{"formula": "amorphous SiO₂ surface carrying 4.1 × 10¹⁴ OH/cm²", "case": "band of the O-H stretch of hydrogen-bonded OH bonded to Si (the higher in wavenumber of 2 such; one mode per cell) at the reacting site before the step O-H* + O-Hf(OH)3* → (O)2Hf(OH)2* + H2O (earlier: HfCl4 binds at O-H and loses Cl as HCl, then H2O replaces the grafted group's Cl with OH, releasing HCl (three times)), 1.5 nm² cell", "xc": "rev-vdW-DF2", "remark": "one small patch, and a learned potential made the glass", "mean length of the stretching bonds [Å]": 0.988}